DFT results

| formula | symmetry | method | result |
|---|---|---|---|
| Ti2Cr2C3 | C2/m, monoclinic | r²SCAN | average atomic basin volume of titanium from Bader analysis 8.9 Å^3; average atomic basin volume of chromium from Bader analysis 10.7 Å^3; average atomic basin volume of carbon from Bader analysis 11.4 Å^3 |
| Ca2Cu4Ga5 | Immm, orthorhombic | r²SCAN | plasma frequency ωp 4.32 eV; vF,rms 6.26 ×10⁵ m/s; interconnect figure of merit ρλ 18.6 ×10⁻¹⁶ Ω m²; min. plasma freq. 3.20 eV; largest intraband plasma frequency 5.14 eV; resistivity–mean free path product along the best axis 13.4 ×10⁻¹⁶ Ω m² |
| TiPt3Zn2 | P-3m1, trigonal | r²SCAN | lightness in the CIE L*a*b* color space 75; CIE 1976 a* coordinate 5; b* (CIELAB color) 7; CIELAB chroma C* 8 |
| K3NbSe4 | Pnma, orthorhombic | r²SCAN+SOC | spin splitting ΔEVB 0.00 meV; linear spin-splitting coefficient for holes 0.00 eV Å; CB spin splitting 0.00 meV; conduction-band spin-splitting constant α 0.00 eV Å |
| Hf2ON2 | P1, triclinic | r²SCAN shifted to the HSE06 gap | principal refractive index at 589 nm (30° from b) 2.56; refractive index at 589 nm in a direction 52° from the a axis 2.57; refractive index at 589 nm in a direction 40° from the a axis 2.58 |
| AcZn2AlSi | Imm2, orthorhombic | r²SCAN | unscreened free-electron (Drude) plasma energy 3.45 eV; lowest of the three principal unscreened plasma energies 2.41 eV; ħω of the lowest plasmon 13.56 eV; percentage of solar radiation absorbed by an opaque slab 40 %; luminous transmittance T_lum for a 10 nm thin film 18 %; width of the hyperbolic region 0.00 eV |
| Cu3GeO4 | I-42m | r²SCAN+U | λ_dip (reflectance) 630 nm; reflectivity at the dip 8 % |
| Pd6BiSb | P4/mmm, tetragonal | r²SCAN | ε2^inter(3 eV) 11; ε2^inter(5 eV) 7.2 |
| Hg2WO4 | C2/c, monoclinic | r²SCAN | C44 16.5 GPa; C55 52.3 GPa; C66 5.1 GPa; C15 28.9 GPa; C25 12.4 GPa; C35 44.6 GPa |
| KLiPuBr5 | C2/c, monoclinic | r²SCAN+U | occupied Br 4p band center relative to the valence band maximum -1.92 eV |
| Ti2ZnIn | P4/mmm, tetragonal | r²SCAN | incompressibility 105 GPa |
| B2F4 | P21/c | r²SCAN+SOC | spin splitting ΔEVB 0.00 meV; linear spin-splitting coefficient for holes 0.00 eV Å; CB spin splitting 0.00 meV; conduction-band spin-splitting constant α 0.00 eV Å |